Calculated properties

[r2SCAN] a-In-Zn-O (cation ratio In:Zn = 1:5), Zn atom (bonded to 4 O; 3.44 Å from the defect) at an O vacancy holding two H (charge 0; as two H on metals; the missing O was bonded to 4 Zn; nearest metals Zn at 1.7 Å, Zn at 2.0 Å, Zn at 2.1 Å, Zn at 2.6 Å and In at 3.1 Å) (remark: not checked against measurements; a learned potential made the glass; with the core hole its sign may differ): initial-state Zn 1s core-level binding energy shift relative to the Zn average in the defect-free film = -0.10 eV, initial-state ΔBE(Zn 1s) vs. the same atom without the defect = 0.03 eV
[LDA on r²SCAN+rVV10 geometries] shorted FeCAP made of (111)-oriented Pca21 ZrO₂ and Ru(0001) electrodes, 10 cation planes thick, hcp Ru strained to fit the film, abrupt single-domain model, polarization counted from cubic fluorite (remark: the same calculation in r2SCAN+rVV10 missed its lab check; includes any change in the interface's bonding): change in electron Schottky barrier height on polarization reversal (P away from minus toward the electrode) = -0.22 eV
[r²SCAN molecular dynamics] hydrogen-terminated silicon (100) in the 2×1 reconstruction (one H at each end of every dimer), one impact of a neutral 50 eV Ar atom, incident along the normal, on a line that passes 0.35 Å from H 1.4 Å above the top and 0.28 Å from Si at the top, slab at 0 K, depths below the host's highest atom, negative above it (remark: one trajectory, not a mean): increase in potential energy at t = 0.8 fs = 0.00 eV, increase in potential energy at t = 5 fs = 0.15 eV, increase in potential energy at t = 9.2 fs = 1.18 eV, increase in potential energy at t = 13.5 fs = 4.47 eV, increase in potential energy at t = 18 fs = 5.53 eV, increase in potential energy at t = 23.1 fs = 17.43 eV
[rev-vdW-DF2//r²SCAN+rVV10] defective α-AlF₃(011̄2) surface with one AlF₃ added as an ad-unit, ligand transfer F* + GeCl4 → Cl* + GeFCl3, which hands Cl to the added Al atom (originally bonded to 5 F), 1.92 nm² cell (remark: not checked against measurements; the product has a lower form): energy of reaction between the separated reactants and the separated products = 0.67 eV, product desorption energy = 0.38 eV
[r²SCAN + T-matrix] carbon (C) (space group Fd3̄m), O on a lattice site (O_C), charge +1, 1 unpaired electron (remark: not checked against measurements; leaves out scattering by the defect's spin or reorientation): lowest phonon resonance frequency (sharp or broad resonance) in the scattering phase shifts = 16 THz
[harmonic transition-state theory on RPBE//rev-vdW-DF2] reaction AlH2(N(CH3)2)* → AlH(N(CH3)2)* + H* on Al-terminated D023-ZrAl3(110): log10(k_1/s⁻¹), forward step, T = 200 °C = 10.9, log10(k_1/s⁻¹), forward step, T = 300 °C = 11.4, log10(k_1/s⁻¹), forward step, T = 400 °C = 11.7, log₁₀(k_−1/s⁻¹), reverse step, per site with θ = 1 for each reacting adsorbate, T = 300 °C = 11.8, base-10 logarithm of the reactive sticking coefficient at 300 °C = 0.0
[HSE06] m-hafnia, Y atom occupying a Hf lattice site adjacent to a Zr atom occupying a Hf lattice site (Y_Hf–Zr_Hf), charge 0, spin 1/2, about C1 symmetry, nucleus: O with 3 Hf at 2.04 to 2.16 Å, 2.74 Å from the atom with the most spin: p contribution to the site's PAW-sphere spin magnetisation = 0.056 electrons
[r2SCAN] titanium mononitride (TiN) (space group Fm3̄m), decohesion at a (100) layer of silicon atoms substituting for nitrogen, 2.79 Si per nm² or 1 per 4 primitive cells of the plane, neutral cell, cut between atomic planes 2.12 Å apart, with Ti and N outermost on both sides: tensile stress across the cleavage plane when rigidly opened by 2.2 Å = 2.44 GPa
[rev-vdW-DF2] CH₃C(CH₂)N adsorbate on Si-terminated CoSi₂(111) bearing 2.7 Co atoms nm⁻², 1.12 nm² cell: shortest C–Si bond length between adsorbate and surface = 1.96 Å, shortest N–Si bond length between adsorbate and surface = 1.76 Å, shortest N–Co bond length between adsorbate and surface = 1.94 Å, longest C–H bond in the adsorbed species = 1.11 Å, largest C-C bond length inside the adsorbate = 1.50 Å, intra-adsorbate C–N bond length = 1.30 Å
[ωB97X-D3(BJ)] gaseous Y(NEtMe)2(OH)⁻, doublet, anion of: bis(ethylmethylamido)(hydroxo)yttrium: charge on the Y atom from Hirshfeld population analysis (HPA) = 0.22 e, Hirshfeld charge on each ethylmethylamido ligand = -0.43 e, net Hirshfeld charge of the hydroxide ligand = -0.36 e, Hirshfeld spin on Y = 0.86, Hirshfeld spin population on each ethylmethylamido ligand = 0.07, sum of Hirshfeld spin populations on O and H of the hydroxo ligand = 0.01
[PBEsol ΔSCF on HSE06 geometries] all-amorphous ZrO₂-on-Al₂O₃ stack, O atom (bonded to 3 Zr at 2.08 to 2.19 Å; 2.8 Å from the defect's centre; 4.0 Å into the amorphous ZrO2 from the interface) at an O vacancy (charge +2; 5.5 Å into the amorphous ZrO2 from the interface) in a stack (remark: atoms' shifts narrowly missed their lab check; one small model of the interface; includes a wider rearrangement of the stack): O 1s XPS peak shift toward higher binding energy from the average position inside the amorphous ZrO₂ before the defect is introduced = 0.06 eV, O 1s initial-state shift with respect to the average binding energy in the interior of the amorphous ZrO₂ without the defect = 0.10 eV, final-state relaxation component of the oxygen 1s photoemission shift from the average line inside the amorphous ZrO₂ before the defect is introduced = -0.04 eV
[G0W0@ωB97X-D3(BJ)//ωB97X-D3(BJ)] gaseous C2H5Cl, name: chloroethane (remark: not checked against measurements): binding energy of occupied level 7 counted down from the HOMO, degenerate levels counted once = 20.7 eV, binding energy of occupied level 8 counted down from the HOMO, degenerate levels counted once = 23.9 eV, binding energy of occupied level 9 counted down from the HOMO, degenerate levels counted once = 26.8 eV
[ωB97M-V/SMD//B3LYP-D4 with no outer waters] [TeO(C₃H₃O₄)₂(OH)₃]⁻(aq), octahedral, singlet, ligand bound by 2 carboxyl O, protonated at carboxyl O ×2; ligand, in any protonation state: malonate: minimum Wiberg bond order between Te and a carboxyl O of the ligand = 0.36, Te–O(ligand carboxyl) Wiberg bond order (max.) = 0.39, Te–oxo Wiberg bond index = 0.99, smallest Wiberg bond order among the Te–OH bonds = 0.60, highest WBI among the Te–OH bonds = 0.64
[r2SCAN] 3C-SiC (space group F-43m), Mn on Si's site, net spin 3 μB at charge 0 and 4 μB at charge -1 (remark: this method missed its lab check): ε(0/-) − E_v = 1.50 eV, E_c − ε(0/-) = 0.22 eV
[r2SCAN] Zn4SeS3 (space group P-43m), W on Zn's site, an ordered alloy (remark: the spin is unsure): number of unpaired electrons (q = +2) = 2, number of unpaired electrons (q = 0) = 0.0, local magnetic moment on the W atom in charge state +2, within its PAW sphere = 1.57 μ_B
[r²SCAN+rVV10] wurtzite AlN with Zn on 8.33% of the cation sites and Hf on 8.33% of the cation sites, (0001) film at -3% biaxial strain, one quasi-random Al40Zn4Hf4N48 cell, lowest unconstrained path found for polarization reversal in 48 formula units (remark: not checked against measurements): barrier height for polarization switching = 97.2 meV per formula unit
[optB88-vdW//rev-vdW-DF2] bond-breaking step N₂H₄* → NH₂NH* + H* on iodine-precovered molybdenum (110), 6.2 I nm⁻², 1.12 nm² cell (remark: the same calculation in rev-vdW-DF2 missed its lab check on clean surfaces' barriers): reaction barrier measured from the adsorbed reactant = 0.84 eV, reverse barrier height, E_b,rev, from products at infinite separation on the surface = 1.79 eV, coverage-induced shift of the transition-state energy from its clean-surface value, both relative to the gas phase = 0.77 eV
[r²SCAN ΔSCF on r²SCAN+rVV10 geometries] hydroxylated (1̄11) face of monoclinic-phase ZrO₂ bearing 4.5 bridging OH groups per square nanometer, surface Zr atom (bonded to 6 O, and to O of the adsorbate; 1.6 Å below the adsorbate-free surface's top heavy atom) beside intact adsorbed N2O, coverage 0.75 per nm² (remark: its lab check passed, but had no case like this; its calibration, in a metal, may not carry over; less sure for a transition metal in a compound): E_B(Zr 3d5/2) (adsorbate-free surface E_vac = 0, calibrated to one experimental line) = 185.92 eV
[PBE0-D3(BJ)/SMD//B3LYP-D4] cleavage of the Si–C bond in SiF₃-C(SiH₃)₃ (model cluster for SiC or SiCO) by aqueous F⁻, 3 further explicit waters, etchant at 1 mol/L, associative path (remark: this method missed its lab check): complexation free energy at 25 °C (reactant complex minus separated reactants) = 37.7 kJ/mol, Gibbs energy change from the separated reactants to the first intermediate (adduct) at 25 °C = -8.1 kJ/mol, Gibbs free energy of TS2 (Si–O bond formation) relative to the separated reactants at 25 °C = 9.4 kJ/mol, ΔG(separated reactants → adduct Int2) at 25 °C = 5.8 kJ/mol, free-energy change for forming the third intermediate (cleaved bond, new group at the reaction centre) from the separated reactants at 25 °C = 58.0 kJ/mol, Gibbs free energy of the fourth transition state (3 H transfers) relative to the separated reactants at 25 °C = 58.6 kJ/mol
[r²SCAN with half a core hole] amorphous In-Ga oxide (In:Ga = 1:1), O atom (neighbours Ga at 1.84 Å (which has 4 O), Ga at 1.85 Å (4 O), In at 2.20 Å (6 O)), defect-free, quenched sample 6, 1 eV broadening, energy scale calibrated to ZnO's measured peak (remark: not checked against measurements; a learned potential made the glass): peak absorption cross section at the oxygen K edge (1st peak out of 2) = 0.87 Mb, O K-edge XAS peak cross-section (peak 2 of 2) = 1.25 Mb
[r²SCAN-D4/SMD//B3LYP-D4 with no outer waters] the aqueous conversion of [Ce(C4H5NO4)(H2O)6]⁺ (tricapped trigonal prismatic, doublet, ligand bound by 1 amine N and 2 carboxyl O) to [Ce(C4H6NO4)(OH)(H2O)5]⁺ (capped octahedral, doublet, ligand bound by 1 carboxyl O, protonated at amine N), balanced by liquid water; ligand, in any protonation state: iminodiacetate (remark: not checked against measurements; a structure keeps a stray imaginary mode; Ce's f orbital was held fixed, which can move it by several kJ/mol): standard free energy change ΔG° at 25 °C = 27.8 kJ/mol
[r²SCAN + T-matrix] cubic indium(III) oxide, Si atom occupying an O lattice site (Si_O), charge +4, Si relaxed off the site, like an interstitial beside a vacancy (remark: not checked against measurements; the defect's scattering is probably a little low; a charged defect's resonance can depend on the cell's size): lowest phonon resonance frequency (sharp or broad resonance) in the scattering phase shifts = 1.5 THz
[G0W0@ωB97X-D3(BJ)//ωB97X-D3(BJ)] gaseous NiCl2(AsH3), name: (arsine)dichloronickel (remark: not checked against measurements): binding energy of occupied level 19 counted down from the HOMO, degenerate levels counted once = 14.5 eV, binding energy of occupied level 20 counted down from the HOMO, degenerate levels counted once = 14.6 eV, binding energy of occupied level 21 counted down from the HOMO, degenerate levels counted once = 14.7 eV, binding energy of occupied level 22 counted down from the HOMO, degenerate levels counted once = 14.7 eV, binding energy of occupied level 23 counted down from the HOMO, degenerate levels counted once = 14.8 eV, binding energy of occupied level 24 counted down from the HOMO, degenerate levels counted once = 14.9 eV
[ωB97M-V/C-PCM//B3LYP-D4] Ti–O bond cleavage in the titanium silicate cluster model Ti(OSiH₃)₂(OH)–OSiH₃ by aqueous H₂O₂ with the reagent's O–O bond left intact, 3 further explicit waters, etchant at 1 mol/L, a path on which the metal first binds the new group (remark: this method missed its lab check; the change with temperature is unreliable; the metal has fewer neighbors than in many solids, so may react far more easily than its film; the metal may hold too few waters; ωB97M-V's barriers on metals are below measured ones; forms with a further bridge, which can be much lower, were left out): log10 of the pseudo-first-order Eyring rate constant per bond in s⁻¹ at 80 °C and 1 mol/L etchant = 3.8
[transition-state theory on RPBE//r²SCAN+rVV10] otherwise H-covered Ge(001) with a (2×1) reconstruction, reaction SiHCl3(g) → SiHCl2* + Cl* (dissociative adsorption; SiHCl2 goes to the Ge atom and Cl to the Sn atom) at the two atoms of one dimer (bare Ge and bare Sn), 2.56 nm² cell (remark: r2SCAN+rVV10 missed its lab check on barriers): decadic logarithm of the rate per available site in 1/s, from the gas phase over the barrier, at 1 Torr and 300 °C = -7.3, decadic logarithm of the rate per available site in 1/s, from the gas phase over the barrier, at 1 Torr and 400 °C = -6.0, decadic logarithm of the rate per available site in 1/s, from the gas phase over the barrier, at 1 Torr and 500 °C = -5.1
[DD-PBE0 on HSE06 geometries] beta-Ga2O3 (space group C2/m), Se on O's site, charge +1, spin 1/2, on the O site with 3 Ga at a mean 1.91 Å, about C1 symmetry, nucleus: Ga with 5 O at 1.92 to 2.14 Å and 1 Se at 2.40 Å, 2.4 Å from the atom with the most spin (remark: this charge is never the stable one; the isotropic part lacks core polarization): isotropic hf interaction constant a of ⁶⁹Ga = -39.9 MHz, ⁶⁹Ga anisotropic hyperfine parameter b (A∥ = a + 2b) = 0.56 MHz
[PBEsol] an NbOI2-type monolayer of NbOI2, at -2% strain along the halogen-bridged axis with the other axis held, relaxed from a polar start (remark: not checked against measurements): 2D stress along the metal–oxygen chain axis (tensile positive) = -0.11 N/m, σ^2D along the halogen-bridged axis (positive if tensile) = -1.43 N/m
[r2SCAN] an O vacancy near the interface of SiO2 on the polar faces of GaN, 1.2 Å into the amorphous SiO2 from interface 1, the Ga face, (0001), of GaN against SiO2, total charge 0, reaction: the O vacancy + H2 → 2 H on its cations (remark: one path at one site in one model; more than one step, with one saddle converged; only H's modes are counted, with one too many at the saddle; not checked against measurements): zero-point energy correction to the forward activation energy, with hydrogen = 0.079 eV, zero-point energy correction to the forward activation energy, with deuterium = 0.056 eV, ΔE_ZPE,rev (H) = 0.007 eV, zero-point correction to the reverse barrier with deuterium = 0.005 eV, ZPE correction to the reaction energy (H) = 0.072 eV, reaction-energy shift from zero-point motion for ²H = 0.051 eV
[r2SCAN] interstitial O near the interface of amorphous Al2O3 on amorphous InGa3Zn2O8, 0.8 Å into the amorphous InGa3Zn2O8 from interface 1, bonded to 1 O + 1 Zn at charge +1, bonded to 1 Al + 1 Ga + 1 Zn at charge -2, Fermi level at the VBM of amorphous InGa3Zn2O8, against O2 molecules (remark: one site in one model; not checked against measurements): defect formation energy E_f for q = +1 = 0.09 eV, defect formation energy E_f for q = 0 = 0.79 eV
[HSE06] Ga on Hf's site near the interface of amorphous HfO2 on amorphous In3GaZn2O8, 1.2 Å into the amorphous HfO2 from interface 2, at a site bonded to 6 O (remark: one site in one model): total spin magnetization in charge state -1 = 0.00 μ_B, shortest bond length of the Ga atom, to O, charge state -1 = 1.912 Å, IAO-based partial atomic charge on Ga at total charge -1 = 1.01 e
[RPBE on r²SCAN+rVV10 geometries] shorted FeCAP made of (001)-oriented Pca21 Hf₀.₅Zr₀.₅O₂ and W(110) electrodes, 8 cation planes thick, ordered alloy, bcc W strained to fit the film, abrupt single-domain model, polarization counted from cubic fluorite, with Mo in place of the metal of the electrode's first plane at its top interface, polarized toward the top interface (remark: the same calculation in HSE06 missed its lab check): electron injection barrier at the electrode from which the polarization points away = 1.33 eV, electron Schottky barrier height with polarization pointing toward the interface = 1.44 eV, φ_Bp at the interface where P points from the electrode into the film = 2.83 eV, hole injection barrier at the electrode to which the polarization points = 2.73 eV
[LAK on r²SCAN geometries] a-In-Ga-O (cation ratio In:Ga = 2:1), In atom (bonded to 6 O at 2.08 to 2.44 Å) (the higher in coupling of 2 such), defect-free, quenched sample 6 (remark: such values missed their lab check, which had only other elements; a learned potential made the glass; the sign means little, as η is near 1): ¹¹⁵In quadrupole coupling C_Q (eQV_zz/h) = 278 MHz